Calculations on a (001) slab of ordered Mg0.5Zn0.5S in Pnma, #62 (6.9 Å thick film) with PBEsol+D3(BJ) yield an IP of 6.30 eV.
With N12, we obtain for PdYbZn in Pnma, #62 (remark: doubtful: it includes the strain energy of another functional's geometry) a formation energy from the elements of -0.70 eV/atom.